Computed values

DFT (PBEsol) gives ZB Al0.75Sc0.25N containing 4.17% yttrium (cation basis) (fully relaxed, single Al34Sc12Y2N48 SQS) (remark: not checked against measurements) an a lattice parameter of 4.529 Å.
rev-vdW-DF2 gives Ta(N(CH3)2)(NH3) adsorbed on N-terminated ε-TaN(10-11) a net atoms-in-molecules (AIM) charge of the adsorbate of 0.99 e, a ΔΦ_ads at an area of 1.12 nm² per adsorbate of -1.34 eV and a highest unscaled harmonic adsorbate frequency ω_max of 3437 cm-1.
HSE06-D3(BJ)//r2SCAN+rVV10 with a ωB97M-V cluster correction gives the reaction SiH2Cl* + H* → SiH2* + HCl(g) (elimination from an adsorbed fragment; the group's Cl leaves with the other site's H, and its Si atom bonds to that site) at two neighbouring top atoms (C-SiH2Cl and C-H) on otherwise H-covered 4H-SiC(000-1) (0.98 nm² cell) (remark: not checked against measurements) an activation energy Ea of 3.00 eV and an Ea,rev (from adsorbed products) of 0.36 eV.
r2SCAN+rVV10 gives the reaction Si-O + H2 → Si-H + H-O of one molecule with one Si-O bond in HfSiO4 (amorphous) (at one 1.62 Å bond picked for a low transition state, with the attacked Si bonded to 4 O, and the leaving O to 1 Si and 2 Hf at angles of 98° and 155° to the bond, with the molecule beside it, before it reacts) (remark: a learned potential made the glass) a Si–O distance (attacked atom to leaving atom) of 1.63 Å, a separation between the Si under attack and the incoming molecule's attacking H of 2.60 Å, a distance between the attacking H of the molecule and the transferred H of 0.75 Å and a r(leaving O···transferred H) of 2.29 Å.
HSE06-D3(BJ) on r2SCAN+rVV10 geometries gives monolayer MoSe2 on a polar monolayer of α-In2Se3-type Ga2Se3 (2×2 on √3×√3 cells, rotated by 30°, the polar layer strained to fit, the polar layer's dipole towards MoSe2, which lies on its fourfold side) (remark: not checked against measurements) a ΔV (vacuum above minus vacuum below) of 1.259 V.
r2SCAN meta-GGA gives a dangling bond on a twofold-coordinated N atom (two Si neighbors) close to the SiO2/Si3N4 interface (5.1 Å deep in a-Si3N4, measured from interface 1) (remark: one site in one model; shallow levels aren't counted) an equilibrium trap charge state with EF at Ev of a-Si3N4 of 0.00 e and a stable charge state at the CBM of amorphous Si3N4 of -3 e.
LAK on r2SCAN geometries gives an O atom (bonded to 3 In and 1 Ga; 2.41 Å from the defect) at interstitial H (charge -1; as H on metal; nearest metals In at 1.8 Å, In at 2.2 Å, Ga at 2.3 Å, In at 2.6 Å and Ga at 3.5 Å) in amorphous In-Ga-O with In:Ga = 2:1 (remark: such values missed their lab check; a learned potential made the glass; usually not the lowest form at this charge) a nuclear quadrupole coupling constant C_Q of ¹⁷O of 1.40 MHz.
HSE06 hybrid DFT predicts that B at a substitutional site adjacent to Cr in an interstitial position (B(Si)–Cr(i)) in c-silicon (charge 0, spin 5/2, about C3v symmetry, nucleus: Si with 4 Si at 2.34 to 2.36 Å, 4.81 Å from the atom with the most spin, mean of 3 alike) has a Voronoi atomic spin population ρ of 0.014 electrons, a spin-up minus spin-down s occupation in the atom's PAW sphere of 0.002 electrons and a d-projected spin magnetization within the atom's PAW sphere of 0.002 electrons.
RPBE//rev-vdW-DF2 gives the Langmuir–Hinshelwood step IrF5* + AlH3F* → IrHF5* + AlH2F* on Ir(111) (remark: a bond is so stretched that an adsorbate may be little more than its pieces; the barrier may be far too high, as the path may not begin at the reactant's lowest pose; no saddle, and the path may rise further) a ΔE_max of the proposed path vs. separately adsorbed reactants of 2.29 eV.
ωB97X-D3(BJ) gives the gas-phase reaction MoO2Br2 + SiH(OSiH3)3 → MoH(O)(OSi(OSiH3)3)Br2 (second reactant: a molecular model of a hydride; surface modeled: silica) a reaction entropy ΔSr (298 K, 1 bar) of -193.0 J/(mol K) and a ZPE contribution to the enthalpy of reaction of 5.1 kJ mol⁻¹.
RPBE//rev-vdW-DF2 predicts that the surface reaction MoOCl_ads → MoCl_ads + O_ads on single-crystal Mo(110) (remark: this method puts whole depositions too far uphill) has a ΔE of reaction with adsorbates at infinite separation of -0.09 eV.
scalar-relativistic r2SCAN predicts that a neutral In atom interacting with a neutral Xe atom in vacuum (lowest electronic state found, positive when Xe carries the partial positive charge) has a μ at 0.35 Å separation of 3.20 D, a μ at 0.4 Å separation of 3.64 D, a μ at 0.45 Å separation of 1.72 D, a μ at 0.5 Å separation of 1.53 D, a μ at 0.6 Å separation of -0.19 D and a μ at 0.7 Å separation of 0.75 D.
ωB97M-V//ωB97X-D3(BJ) predicts that the gas-phase dissociative electron attachment e⁻ + SiMe3(StBu) → SiMe3 + StBu⁻ (remark: not checked against measurements) has a thermochemical threshold at 0 K of 1.88 eV.
ωB97M-V//ωB97X-D3(BJ) gives gaseous ZnF (name: zinc monofluoride) an E(cation, optimized) − E(cation, neutral geometry) of -0.10 eV and an energy of the relaxed anion relative to the anion at the neutral geometry of -0.11 eV.
harmonic transition-state theory on RPBE//rev-vdW-DF2 gives the surface reaction SiHCl3_ads → SiCl3_ads + H_ads on single-crystal Ru(0001) (remark: it probably has a faster way to split; the saddle is mainly another motion than the bond's breaking) a log10 of the reverse rate constant in s⁻¹ at 300 °C, per site at unit coverages of -5.3 and a base-10 logarithm of the reactive sticking coefficient at 300 °C of -10.2.
r2SCAN meta-GGA predicts that Mn(i) migration in beta-silicon nitride (path: the lowest for long-range travel along one line, charge 0) (remark: the supercell may bias an open shell's anisotropy; a doubtful electronic state; not checked against measurements) has an Em(ΔV/V0 = -1.5%, hydrostatic strain) of 0.348 eV, an Em(ΔV/V0 = +1.5%, hydrostatic strain) of 0.315 eV, a migration energy at -2% biaxial strain in the (001) plane of 0.450 eV, a migration energy at +2% biaxial strain in the (001) plane of 0.210 eV, a migration energy at -1% strain under uniaxial stress along [100], most favorable orientation of 0.332 eV and a migration energy at +1% strain under uniaxial stress along [100], most favorable orientation of 0.283 eV.